hexagonal TaNbN₂(112̄0) slab (P6̄m2), 4.5 Å thick
functional: PBE
avg. NN distance rNN: 2.033 Å
film thickness measured between the outermost atomic centers: 2.944 Å
shortest interatomic contact: 1.993 Å

monoclinic diarsenic tritelluride(100) slab, 20.9 Å thick
functional: PBE
avg. NN distance rNN: 2.741 Å
film thickness measured between the outermost atomic centers: 21.17 Å
shortest interatomic contact: 2.658 Å

LuBa2Cu3O6 (P4/mmm), (101) surface, 10.9 Å film
functional: r2SCAN
avg. NN distance rNN: 2.027 Å
film thickness measured between the outermost atomic centers: 9.591 Å
shortest interatomic contact: 1.779 Å

pyrite-type osmium(IV) sulfide(001) slab, 8.4 Å thick
functional: r2SCAN
avg. NN distance rNN: 2.240 Å
film thickness measured between the outermost atomic centers: 6.880 Å
shortest interatomic contact: 2.214 Å

MnFeGaAs (P21), (001) surface, 9.4 Å film
functional: PBEsol
remark: doubtful
avg. NN distance rNN: 2.366 Å
film thickness measured between the outermost atomic centers: 8.070 Å
shortest interatomic contact: 2.313 Å

rhombohedral MgSnBi₂(112̄0) slab (R3m), 9.7 Å thick
functional: PBE
avg. NN distance rNN: 2.893 Å
film thickness measured between the outermost atomic centers: 8.467 Å
shortest interatomic contact: 2.838 Å

ZrO2 (P42/nmc), (100) surface, 7.2 Å film
functional: PBEsol
remark: doubtful: the cells may differ in a second way, such as a distortion that only some of them made, so their differences needn't come from the stated change
avg. NN distance rNN: 2.008 Å
film thickness measured between the outermost atomic centers: 5.670 Å
shortest interatomic contact: 1.989 Å

monoclinic IrCo₂Ni(100) slab (P2₁/m), 15.4 Å thick
functional: PBE
avg. NN distance rNN: 2.461 Å
film thickness measured between the outermost atomic centers: 14.00 Å
shortest interatomic contact: 2.333 Å

tetragonal tantalum tetratelluride (TaTe₄) (P4/mcc), (100) surface plane, 6.6 Å thick
functional: PBE
avg. NN distance rNN: 2.893 Å
film thickness measured between the outermost atomic centers: 4.357 Å
shortest interatomic contact: 2.865 Å

gallium(III) antimonide (GaSb), (110)-oriented slab, t ≈ 9 Å, outermost Sb atoms replaced with N
functional: PBE
avg. NN distance rNN: 2.216 Å
separation of the outermost nuclei along the surface normal: 5.026 Å
separation between a replacement atom and the closest atom in the rest of the thin film: 1.915 Å

orthorhombic CoPdNiSi₆(100) slab (Imm2), 3.8 Å thick
functional: r2SCAN
avg. NN distance rNN: 2.306 Å
film thickness measured between the outermost atomic centers: 2.264 Å
shortest interatomic contact: 2.276 Å

monoclinic BaSrCuO₃(100) slab (C2/m), 6.5 Å thick
functional: PBE
avg. NN distance rNN: 2.194 Å
film thickness measured between the outermost atomic centers: 4.067 Å
shortest interatomic contact: 1.941 Å

MnNiTe2 (P-3m1), (10-10) surface, 10.5 Å film
functional: PBE
avg. NN distance rNN: 2.655 Å
film thickness measured between the outermost atomic centers: 9.435 Å
shortest interatomic contact: 2.595 Å

trigonal MnNiSeTe(112̄0) slab (P3m1), 5.8 Å thick
functional: PBE
avg. NN distance rNN: 2.435 Å
film thickness measured between the outermost atomic centers: 5.021 Å
shortest interatomic contact: 2.343 Å

PdNiGeSi (Pmc21), (010) surface, 6.1 Å film
functional: PBE
avg. NN distance rNN: 2.373 Å
film thickness measured between the outermost atomic centers: 4.762 Å
shortest interatomic contact: 2.339 Å

hexagonal TaNb₃N₄(112̄0) slab (P6̄m2), 6.0 Å thick
functional: PBE
avg. NN distance rNN: 2.069 Å
film thickness measured between the outermost atomic centers: 4.431 Å
shortest interatomic contact: 2.000 Å

orthorhombic ZrNbP(001) slab (Pnma), 8.2 Å thick
functional: PBEsol
avg. NN distance rNN: 2.562 Å
film thickness measured between the outermost atomic centers: 6.479 Å
shortest interatomic contact: 2.505 Å

orthorhombic Si₃CGe₂(100) slab (Imm2), 7.3 Å thick
functional: PBE
avg. NN distance rNN: 2.041 Å
film thickness measured between the outermost atomic centers: 6.197 Å
shortest interatomic contact: 1.804 Å

monoclinic TiSnS₄ (C2/m), freestanding sheet, 1-layer slab
functional: PBE+D3(BJ)
avg. NN distance rNN: 2.473 Å
separation of the outermost nuclei along the surface normal: 2.923 Å
a-axis lattice constant: 3.516 Å
b-axis lattice constant: 6.221 Å

gamma-phosphorus(V) nitride(100) slab (Imm2), 3.9 Å thick
functional: r2SCAN
avg. NN distance rNN: 1.556 Å
film thickness measured between the outermost atomic centers: 2.847 Å
shortest interatomic contact: 1.135 Å

tetragonal CoNi₂Si₆(100) slab (I4/mmm), 5.7 Å thick
functional: PBEsol
avg. NN distance rNN: 2.297 Å
film thickness measured between the outermost atomic centers: 3.898 Å
shortest interatomic contact: 2.262 Å

pyrite-type platinum dibismuthide(001) slab, 10.1 Å thick
functional: PBEsol
avg. NN distance rNN: 2.721 Å
film thickness measured between the outermost atomic centers: 8.200 Å
shortest interatomic contact: 2.712 Å

trigonal TiAsI (P3m1), freestanding sheet, 1-layer slab
functional: rev-vdW-DF2
avg. NN distance rNN: 2.634 Å
separation of the outermost nuclei along the surface normal: 3.176 Å
a-axis lattice constant: 3.754 Å

SnGeSSe (R3m), (11-20) surface, 8.0 Å film
functional: PBEsol
avg. NN distance rNN: 2.527 Å
film thickness measured between the outermost atomic centers: 6.125 Å
shortest interatomic contact: 2.440 Å